Simulation summary

According to rev-vdW-DF2//r2SCAN+rVV10, the reaction SiMe2(NMe2)2 → C6H17N2Si* + H* (by C-H scission; SiMe2(NMe2)2 = bis(dimethylamino)dimethylsilane) on clean Ru(0001) surface (1.01 nm² cell) (remark: not checked against measurements) has a reaction energy (from the separated reactants to the adsorbed products, with the surface annealed) of -2.23 eV.
At the RPBE//rev-vdW-DF2 level, MoO2Cl2* dissociation to MoO2Cl* + Cl* at the (110) surface of molybdenum (remark: this method puts whole depositions too far uphill) shows a reaction energy (each species adsorbed separately) of -0.48 eV.